DFT results

1. WCo5 in P-62m: DFT (PBEsol) magnetization M 0.61 Bohr magnetons per atom
2. In3AuBi4 in I-42m: PET-OMAD-S (machine-learned potential) lowest optical phonon frequency at Γ (imaginary shown as negative) 14.10 cm^-1
3. TiVMoCo in F-43m: MACE-MPA-0 (machine-learned potential) atomic volume 13.7 Å3/atom
4. Rh2CdLi3 in Cmmm: PBEsol+DMFT maximum long-time d-shell magnetic moment in the paramagnetic phase 0.101 μB, highest instantaneous on-site magnetic moment of the d electrons 1.086 μB, m*/m_band 1.194
5. SnPtS2Te2 in P2/m, -3.6% axial strain along [100] at fixed cross-section: HSE06+D3(BJ) electronic DOS in a window of about ±0.2 eV centered on the Fermi energy 0.091 states/eV per atom
6. hexagonal Pd2Ge: r2SCAN+rVV10 electronic DOS in a window of about ±0.4 eV centered on the Fermi energy 0.230 states/eV per atom
7. Lu2Sc3AgSe8 in R3m: DD-RSH-CAM+SOC calculated Eg 2.58 eV
8. MgTl2SiS4 in I-42m: DFT (r2SCAN) me* 0.30 m_0
9. HfPd2P2 in P-3m1: DFT (PBEsol) lowest optical phonon frequency at Γ (imaginary shown as negative) 116.3 cm^-1, phonon resistivity ρph perpendicular to c at T = 300 K 22.07 μΩ·cm, e-ph resistivity at 300 K (I ∥ c) 20.42 μΩ·cm, λe-ph 0.591, electron mean free path at 300 K 4.360 nm
10. Mo2Ge in P-3m1: DFT (r2SCAN) D_calc 9.562 g/cc, mean NN distance 2.687 Å, unit-cell parameter a 4.392 Å, c-axis lattice parameter 2.750 Å, average Ge-site bond length (14 nearest neighbors) 2.886 Å
11. SnPbSeTe in P6_3mc: hybrid DFT (HSE06) (remark: doubtful: it includes the strain energy of another functional's geometry) enthalpy of formation -0.28 eV per atom
12. ScAlO3 in P21/m: DFT (PBEsol) lowest optical phonon frequency at Γ (imaginary shown as negative) 120.6 cm^-1
13. Rb2Ga2SiGe in P-6m2, ε_biax = +3% in the (0001) plane: hybrid DFT (HSE06) atomic volume 31.6 Å3/atom
14. Ga2AlNP2 in Imm2: AK13 calculated lowest direct bandgap 1.190 eV
15. Mg2GeSe4 in Fd-3m, at a pressure of 1.5 GPa: PBE0 calculated Eg 0.93 eV; vs measured: Mg2GeSe4 (orthorhombic, Pnma) at ambient pressure: band gap = 2.02 eV (single crystal)
16. SnFBr in C2/m, at a pressure of 8 GPa: DFT (LDA) (remark: without LO-TO splitting) highest-frequency Γ mode without LO–TO splitting 286 cm^-1